Within r2SCAN+rVV10, BaCuAgSb2 (I-4m2) is found to have an interband ε2 (0.5 eV) of 12, an interband ε2 (0.75 eV) of 14, an interband ε2 (1 eV) of 14, an interband ε2 (1.25 eV) of 23, an interband ε2 (1.5 eV) of 19 and an interband ε2 (2 eV) of 16.

Li7Nb8O24 (P1) was studied in r2SCAN meta-GGA, where its electron density of states mass equals 8.8 m_e, its effective density of conduction states at 300 K equals 6.6e+20 per cm³, its distance to the next conduction band of its spin equals 0.04 eV, its distance to the conduction bottom of the other spin equals 2.63 eV, its hole mass equals 20 m_e and its hole density of states mass equals 10 m_e.

Ti3Ta3Pt2 (Pmm2) was studied in r2SCAN meta-GGA, where its states at the Fermi level per eV per atom of its element (Ti 3d) equals 0.52, its states at the Fermi level per eV per atom of its element (Ta 5d) equals 0.41 and its states at the Fermi level per eV per atom of its element (Pt 5d) equals 0.15.

Gd₆C₂O₃N (C2/m, No. 12) was studied in r2SCAN meta-GGA, where its nearest neighbours (Gd–C) equals 2.47 Å, its nearest neighbours (Gd–N) equals 2.47 Å and its nearest neighbours (Gd–O) equals 2.52 Å.

Within r2SCAN meta-GGA, Ga₂AuCa₂ (C2/m, No. 12) (remark: metallic, and in good metals electrons carry most of the heat) is found to have a bulk over shear modulus of 2.29, a longitudinal sound speed of 3.85 km/s, a transverse sound speed of 2.02 km/s, a mean sound speed of 2.26 km/s, a Debye temperature of 236 K and a minimum lattice thermal conductivity of 0.54 W/(m K).

Within r2SCAN meta-GGA, Pt₄Sc₃Y₂ (P2₁/c, No. 14) is found to have a formation energy of -1.26 eV/atom.

Within r2SCAN meta-GGA, Pt2Ge3 (P63/mmc) is found to have a unscreened plasma energy of free electrons of 5.52 eV, a least unscreened plasma energy over polarisations of 4.55 eV, a lowest plasmon of 18.73 eV, a plasmonic quality −ε1/ε2 at 633 nm of 0.19, a sunlight absorbed by an opaque piece of 36 % and a daylight through a 10 nm film of 18 %.

CuAu2Al2 (Pmmn) was studied in r2SCAN meta-GGA, where its electrons per atom (filled shells, Cu 3d) equals 9.8, its band centre from the Fermi level (filled shells, Cu 3d) equals -2.62 eV, its electrons per atom (filled shells, Au 5d) equals 9.6, its band centre from the Fermi level (filled shells, Au 5d) equals -5.77 eV, its electrons per atom (filled shells, Al 3p) equals 2.3 and its band centre from the Fermi level (filled shells, Al 3p) equals -3.91 eV.

Al₂Au₂Mg (Pmmn, No. 59) was studied in r2SCAN meta-GGA, where its reflectance (450 nm) equals 55 %, its reflectance (550 nm) equals 60 %, its reflectance (633 nm) equals 61 % and its reflectance (650 nm) equals 61 %.

Within r2SCAN+U, Fe₂La₃O₁₀ (C2/m, No. 12) is found to have a log moment slope with log volume of 0.28 and a hydrostatic bulk modulus of 122 GPa.

Within r2SCAN meta-GGA, La₁₁Ca (P6/mmm, No. 191) is found to have an electrons per atom (filled shells, La 5d) of 2.3, a band centre from the Fermi level (filled shells, La 5d) of -0.83 eV, an electrons per atom (filled shells, La 4f) of 0.1 and a band centre from the Fermi level (filled shells, La 4f) of -0.53 eV.

SnRhNiTi (I4̄m2, No. 119) was studied in r2SCAN meta-GGA, where its interband ε2 (3 eV) equals 22 and its interband ε2 (5 eV) equals 8.5.